Relaxed structures from a DFT study of interstitial O near the interface of amorphous Al2O3 on amorphous InGaZnO4

They can include metastable forms and reference structures, such as a clean host or a free molecule. Learned potentials proposed many of the starting structures, and made any amorphous part.

A periodic cell (Al104Ga40In40O317Zn40, charge +2), relaxed in HSE06:
541
Lattice="11 11 0 -11 11 0 0 0 25.6374" pbc="T T T"
Ga -2.642 3.748 0.186
O -3.435 9.421 0.236
O 7.575 9.463 0.217
O 0.251 20.88 0.197
O 0.256 9.902 0.26
Ga -2.754 14.707 0.41
In 2.572 3.899 0.47
O 5.605 7.166 0.476
In 2.553 14.936 0.501
O -5.334 7.147 0.637
Zn -4.098 11.177 0.691
Zn 6.92 11.229 0.726
Zn -7.467 11.514 0.677
Zn 3.529 11.54 0.683
O -2.011 5.327 1.017
In -0.041 6.109 1.137
In -7.457 7.487 1.086
In 3.535 7.498 1.072
O 1.385 7.697 1.089
In -1.607 9.052 1.08
Ga -5.334 16.296 1.057
O -2.109 16.322 1.118
Ga 5.661 16.271 1.084
In -0.102 17.103 1.144
O 1.342 18.678 1.103
In -1.589 20.068 1.063
O 3.817 5.374 1.224
O -5.076 14.218 1.18
O 5.785 14.215 1.178
O 3.806 16.372 1.298
O -1.942 2.693 1.55
Zn -0.033 2.87 1.556
O -7.677 9.769 1.58
O 3.327 9.787 1.57
O -7.933 13.189 1.635
O 3.038 13.196 1.645
O 0.349 0.944 1.671
O -1.907 13.653 1.678
Zn -0.003 13.857 1.7
Zn -9.556 9.625 1.802
O 0.396 11.925 1.775
Zn 1.454 9.638 1.854
O 0.92 4.435 2.154
O 0.898 15.485 2.182
O -5.218 11.274 2.328
O 5.77 11.284 2.327
O 8.775 10.579 2.445
O -1.35 7.496 2.513
O -2.213 10.542 2.496
O -1.346 18.525 2.519
Ga -5.184 13.09 2.576
Ga 5.781 13.108 2.58
O -4.658 16.59 2.829
O -4.626 5.549 2.856
Zn -2.575 5.756 2.872
O 4.289 7.687 3.048
Zn -2.582 16.806 2.988
O -6.711 7.677 3.083
Ga -0.649 11.258 3.119
Ga 10.353 11.291 3.058
Ga -8.147 13.009 3.436
Ga 2.821 13.01 3.447
Zn -2.158 2.86 3.469
O 0.39 9.683 3.497
In -6.743 9.856 3.466
In 4.252 9.868 3.464
O 0.392 20.724 3.467
Zn -2.151 13.832 3.583
O 1.071 6.688 3.659
O 1.079 17.716 3.719
O -3.844 13.022 3.836
O 7.165 13.04 3.785
Ga 1.356 4.847 3.943
O -6.396 13.66 3.875
O 4.579 13.652 3.896
Ga -0.244 18.967 3.944
Ga -0.262 7.926 3.951
Zn -5.993 15.664 3.988
Zn 4.986 15.669 3.99
Ga 1.343 15.871 3.975
In 7.364 10.915 4.133
O -8.108 11.33 4.109
O 2.876 11.327 4.116
O -1.72 4.55 4.226
In -3.623 10.885 4.169
Zn 2.881 7.095 4.262
In -4.985 7.319 4.304
In 5.996 7.327 4.291
O 1.592 13.997 4.339
O -1.696 15.537 4.285
Zn 2.896 18.099 4.305
O 1.642 2.991 4.355
O -4.985 9.375 4.408
O 6.019 9.381 4.389
O -0.897 1.456 4.451
O 3.214 5.166 4.545
O -0.896 12.426 4.512
O 3.201 16.156 4.578
O -3.119 6.911 5.046
Zn 1.595 10.148 5.039
Zn -9.404 10.175 5.028
O -3.115 17.882 4.972
O -8.039 8.829 5.133
O 2.973 8.81 5.111
O -2.244 10.06 5.528
O 8.736 10.072 5.479
Ga -5.292 13.391 5.509
Ga 5.669 13.408 5.527
O -4.816 15.194 5.519
O 6.159 15.2 5.524
Zn 0.13 2.952 5.665
O -0.365 8.088 5.737
Zn 0.123 13.961 5.692
O -0.39 19.115 5.734
O 0.858 4.906 5.862
In -2.755 5.006 5.938
O 6.547 11.88 5.928
O 0.854 15.918 5.899
O -4.435 11.86 5.958
In -2.756 16 5.973
O -5.98 6.834 6.125
O 5.049 6.834 6.119
In 2.785 4.033 6.366
In 2.778 15.058 6.409
In -1.228 11.532 6.519
In 9.763 11.54 6.462
In -2.365 19.227 6.54
In -2.332 8.225 6.602
O -6.864 13.322 6.577
O 4.113 13.332 6.603
Zn 0.288 6.528 6.727
O -10.197 10.736 6.72
O 0.832 10.736 6.731
Zn 0.269 17.556 6.726
In -7.141 8.311 6.945
In 3.863 8.294 6.931
O -1.271 2.597 7.014
O -1.277 13.601 7.047
Zn -8.26 11.945 7.129
Zn 2.722 11.941 7.122
O 1.488 2.533 7.181
O 1.484 13.548 7.201
O -6.86 10.404 7.314
O 4.146 10.39 7.288
Zn -5.369 5.402 7.385
O -1.595 6.291 7.371
Zn -5.37 16.403 7.393
O -1.628 17.323 7.364
O 1.743 7.696 7.606
O 1.714 18.712 7.625
In -4.629 10.819 7.696
In 6.364 10.819 7.658
O -3.573 4.434 7.768
O -3.946 8.816 7.823
O 7.051 8.813 7.783
O -3.578 15.442 7.799
Ga 0.825 9.305 7.923
Ga 0.813 20.329 7.938
O 3.987 4.501 7.987
O 3.991 15.503 8.029
O 8.433 11.424 8.127
O -2.559 11.421 8.176
In -2.913 13.567 8.518
In 8.084 13.554 8.481
Ga -6.579 13.729 8.543
O -0.87 9.04 8.618
O -4.915 12.892 8.646
Ga 4.406 13.719 8.577
O 6.079 12.893 8.651
O -0.866 20.085 8.69
In 0.249 3.02 8.812
In 0.243 14.031 8.83
Zn -2.448 5.503 9.001
O -6.809 8.335 9.038
O 4.201 8.33 9.025
Zn -2.452 16.533 9.02
O -7.666 12.193 9.134
O 3.336 12.161 9.117
Ga -7.119 10.234 9.207
Ga 3.888 10.224 9.182
O -5.085 6.111 9.28
O 5.922 6.125 9.283
O -9.027 9.789 9.362
O 1.976 9.77 9.356
O -0.035 1.109 9.574
O -1.573 3.777 9.615
Zn 2.268 7.61 9.578
In -4.712 8.138 9.648
In 6.303 8.151 9.633
O -0.03 12.101 9.56
O -1.561 14.812 9.638
Zn 2.248 18.608 9.59
O -5.309 10.394 9.806
O 5.709 10.376 9.772
O 1.695 3.904 9.986
In -1.636 10.948 10.016
In 9.374 10.908 9.956
O 1.662 14.912 10.033
Ga -1.012 7.895 10.117
Zn 1.675 11.519 10.147
O -2.667 7.044 10.219
Zn -9.338 11.521 10.172
O -2.674 18.08 10.238
Ga -1.012 18.928 10.19
Ga 4.719 5.306 10.386
O 0.5 6.935 10.388
O -6.45 14.449 10.358
O 4.502 14.438 10.39
Ga 4.687 16.297 10.361
O 0.486 17.945 10.42
Zn 6.147 12.227 10.542
Zn -4.87 12.267 10.554
O -2.916 12.527 10.597
O 8.096 12.473 10.587
O 3.23 6.443 10.775
O 3.212 17.434 10.776
Ga 2.897 3.02 11.151
Ga 2.853 14.04 11.213
O -1.251 9.362 11.284
O -1.253 20.397 11.348
In 1.257 5.347 11.57
In 1.189 16.348 11.623
In -1.82 2.838 11.7
O -8.814 12.446 11.733
O 2.184 12.42 11.73
In -1.803 13.873 11.729
O -7.616 9.371 11.86
O 3.399 9.375 11.873
O -5.559 5.933 12.027
O 5.45 5.948 12.045
Zn -3.464 6.255 11.951
Ga -6.779 7.522 11.989
Ga 4.238 7.532 12
O -5.105 8.481 11.951
O 5.905 8.498 11.974
Zn -3.444 17.293 11.985
O -0.067 3.735 12.159
O -5.751 12.224 12.24
O 5.294 12.218 12.24
O -0.053 14.715 12.268
O -2.856 4.519 12.42
Zn -5.993 10.334 12.393
Zn 5.015 10.34 12.426
O -2.891 15.531 12.403
O 2.875 4.258 12.48
O 2.829 15.277 12.543
O -0.83 1.168 12.848
O -0.876 12.1 12.775
Ga 0.993 1.335 13.111
Ga -1.199 8.904 13.069
Ga 0.944 12.266 13.065
Ga -1.196 19.957 13.149
O -2.699 7.735 13.211
O -2.683 18.761 13.244
Ga 2.291 9.126 13.341
Zn 4.361 4.897 13.437
O 0.56 8.257 13.408
Ga -8.699 9.137 13.355
Zn 4.365 15.901 13.441
O 3.265 7.362 13.53
O 3.281 18.383 13.538
O 0.559 19.313 13.468
O 0.697 5.569 13.668
Ga -5.064 13.037 13.695
Ga 5.976 13.049 13.687
O 0.569 16.644 13.667
Ga -4.311 8.426 13.753
Ga 6.706 8.452 13.775
O -3.218 13.188 13.777
O 7.826 13.214 13.833
Al 0.005 4.003 13.897
O 1.502 10.739 13.938
O -9.424 10.802 13.933
O -5.127 14.84 14.043
O 5.89 14.847 14.027
Al -3.224 4.071 14.085
O -4.754 10.171 14.07
O 6.275 10.2 14.09
Al 0.065 15.011 14.051
Al -3.244 15.059 14.061
O 0.998 13.534 14.341
O 1.027 2.659 14.371
O -1.496 9.931 14.545
Al 0.714 6.964 14.632
O 9.497 9.943 14.649
Al 0.647 18.006 14.686
In -1.7 12.069 14.767
In 9.331 12.059 14.813
O -1.552 14.8 14.84
O -1.492 3.927 14.871
O -3.513 16.588 15.041
O -3.514 5.564 15.09
O 3.099 9.234 15.132
O -7.874 9.252 15.14
O -5.208 7.603 15.247
O 5.743 7.622 15.225
Al -7.355 7.52 15.347
Al 3.67 7.52 15.329
O 4.15 5.71 15.363
O -5.676 12.438 15.379
O 5.344 12.467 15.363
O 4.139 16.716 15.359
O -0.761 7.213 15.543
Al 1.923 10.429 15.676
Al -9.025 10.481 15.661
Al -4.811 10.913 15.667
Al 6.214 10.955 15.679
O -0.779 18.272 15.673
Al -5.163 5.725 15.844
O 2.002 6.78 15.787
O 3.084 14.414 15.823
Al -5.147 16.688 15.822
O 1.983 17.781 15.771
O 3.092 3.422 15.882
Al -2.299 6.471 16.04
Al -1.14 8.945 15.957
Al 1.409 2.556 16.131
Al 2.519 5.073 16.142
Al 1.426 13.536 16.076
O 0.677 15.271 16.102
Al 2.466 16.057 16.096
Al -2.355 17.52 16.057
Al -1.158 20.007 16.146
O -3.165 11.302 16.197
O 7.842 11.344 16.251
O -8.73 12.038 16.332
O 2.234 11.995 16.308
O -0.459 1.906 16.433
O -2.734 8.224 16.4
O 8.177 8.263 16.38
O 0.442 9.64 16.427
Al -6.373 13.762 16.413
Al 4.623 13.79 16.375
O 0.501 20.72 16.376
O 0.735 4.291 16.464
O -0.458 12.868 16.481
Al -1.149 14.58 16.643
Al -1.146 3.598 16.697
O -5.431 9.727 16.812
O 5.554 9.786 16.811
O -5.223 15.101 16.77
O 5.747 15.132 16.788
Al 6.494 8.219 16.928
Al -4.419 8.216 16.958
O -2.9 13.784 17.247
O 8.084 13.867 17.237
O -2.058 16.144 17.177
O -2.026 5.191 17.258
O -7.046 7.67 17.304
O 4.013 7.698 17.307
O -4.314 6.395 17.405
O -4.344 17.396 17.363
Al -3.713 4.393 17.611
Al -3.685 15.3 17.594
O -8.238 10.214 17.734
O 2.721 10.166 17.711
Al -6.796 9.313 17.844
Al 4.203 9.353 17.837
Al -3.085 12.12 17.761
Al 7.927 12.212 17.778
O 2.628 5.243 17.918
O 4.305 12.934 17.868
O -6.638 12.955 17.944
O 2.529 16.208 17.872
O 1.558 2.546 18.141
Al 0.987 9.567 18.134
Al 2.635 12.073 18.122
O 1.549 13.587 18.053
Al 1.017 20.638 18.075
Al -8.301 12.091 18.163
Al 2.81 6.904 18.35
Al 2.711 17.885 18.322
O -0.703 3.487 18.543
Al 1.137 4.327 18.468
O -0.665 14.532 18.477
O 1.372 18.994 18.533
O -0.841 20.133 18.463
O 1.438 7.934 18.633
O -4.484 11.479 18.637
Al -0.124 12.784 18.569
Al 1.145 15.303 18.629
Al -0.085 1.809 18.743
O -4.171 8.499 18.739
O 6.692 8.488 18.73
O 6.509 11.58 18.66
O -1.662 11.757 18.734
O -0.716 9.031 18.759
O 0.878 11.22 18.827
O 9.328 11.854 18.787
O -10.155 11.201 18.903
O 0.143 16.786 18.863
O 0.106 5.705 18.986
Al -1.518 16.081 19.141
Al -3.788 17.78 19.128
Al -1.566 5.002 19.249
Al -3.736 6.796 19.209
Al -0.305 18.483 19.183
O -3.535 4.774 19.34
O -3.492 15.756 19.294
O -2.046 17.866 19.259
Al -0.195 7.389 19.381
Al 5.114 12.555 19.402
Al -5.793 12.494 19.468
O -1.989 6.813 19.567
O -6.433 9.328 19.633
O 4.559 9.402 19.637
Al 9.499 10.316 19.633
Al 6.392 10.007 19.742
Al -1.522 10.284 19.695
Al -4.601 9.946 19.804
O -7.607 11.925 19.888
O 3.391 11.956 19.854
O 3.558 6.74 19.958
O 3.411 17.74 19.95
O 1.925 4.295 20.31
O -5.074 6.408 20.337
O 6.028 6.38 20.409
O 0.375 12.933 20.404
O -4.774 13.705 20.411
O 5.938 13.855 20.396
O 1.796 15.225 20.37
O 0.471 1.936 20.534
O 7.996 10.123 20.478
O -3.003 10.19 20.556
Al -6.188 7.763 20.743
Al 4.894 7.788 20.708
Al 0.915 11.265 20.704
O 2.085 9.897 20.814
Al -10.03 11.204 20.77
Al -4.664 15.538 20.75
Al 6.083 15.665 20.765
Al 3.247 5.283 20.858
O -8.9 9.791 20.875
Al -7.21 10.518 20.934
Al 3.788 10.57 20.916
O -5.416 11.326 20.884
O 5.597 11.382 20.892
O -1.207 15.792 20.878
O 0.091 18.605 20.918
O -1.347 4.525 20.988
Al 2.879 16.463 21.039
O 0.597 7.175 21.128
O -0.534 10.321 21.118
O -0.572 21.379 21.089
Al 1.367 3.073 21.454
O -4.808 8.762 21.463
O 6.156 8.801 21.515
Al 1.159 14.004 21.496
O -6.403 15.341 21.46
O 4.32 15.572 21.619
Al 6.508 12.745 21.723
Al -0.051 16.969 21.678
Al -0.152 5.636 21.756
Al 1.709 8.454 21.779
Al -4.311 12.613 21.836
Al 1.672 19.196 21.753
O -7.421 8.179 22.024
O 3.557 8.312 21.974
Al 7.598 9.582 22.104
O 1.706 17.25 22.105
Al -3.432 9.603 22.16
O 8.164 13.252 22.242
O -3.91 4.794 22.301
O -2.637 13.295 22.307
O -3.682 15.79 22.29
Al -2.302 4.018 22.396
Al -1.916 15.117 22.39
O 0.961 11.536 22.517
O -8.3 13.462 22.496
O 2.589 13.533 22.539
O 0.581 4.169 22.598
O 2.808 5.883 22.56
O -10.012 11.426 22.586
O 3.842 10.978 22.746
O 0.075 14.714 22.668
O -7.136 10.941 22.756
Al -0.424 10.311 22.913
Al -6.8 14.313 22.907
Al 4.092 14.382 22.915
Al -0.397 21.191 22.868
O -1.259 6.085 22.99
O -1.946 9.114 23.015
O -4.028 11.074 23.02
O -1.209 16.971 23.045
O -1.958 20.031 22.956
O 7.078 11.077 23.076
O 5.52 13.308 23.093
O -5.326 13.37 23.125
O 0.788 8.944 23.271
Al -8.536 11.854 23.32
Al 2.425 11.904 23.311
O 0.74 19.8 23.262
O 4.951 6.453 23.375
O 3.732 5.564 23.51
O -5.999 6.404 23.606
Al -6.873 7.874 23.649
Al 4.099 8.122 23.606
Al -4.447 5.738 23.721
Al -5.661 10.802 23.734
Al 5.349 10.938 23.712
Al -4.333 16.67 23.655
Al -1.762 7.504 23.782
Al 8.409 12.301 23.76
Al -1.756 18.449 23.756
Al -2.268 12.758 23.957
O -1.694 3.684 24.105
O 9.903 11.422 24.137
O -3.512 18.172 24.097
O -3.451 7.152 24.189
O -5.658 9.096 24.244
O 5.378 9.185 24.199
O -0.992 11.544 24.241
Al 0.082 3.943 24.269
O -1.741 14.553 24.358
Al 0.051 14.862 24.395
O 2.813 8.082 24.733
O -6.942 14.309 24.696
O 4.048 14.474 24.675
O 2.807 19.012 24.771
Al 1.015 8.423 25.021
O -8.871 11.528 24.974
O 2.128 11.506 24.956
Al -5.28 13.568 25.031
Al 5.693 13.661 25.044
Al 1.02 19.35 25.002
O -4.327 4.558 25.082
O 7.476 12.928 25.136
O -4.393 15.623 25.066
O 0.508 2.537 25.236
O 1.004 5.101 25.203
O -0.732 7.679 25.212
Al -4.473 8.191 25.207
Al 6.551 8.255 25.176
O -5.805 11.757 25.23
O 5.181 11.82 25.235
O -3.506 12.912 25.229
O 0.965 16.105 25.194
O -0.798 18.638 25.228
Al 0.398 0.716 25.448
O 0.598 13.545 25.405
Al 0.441 11.726 25.553
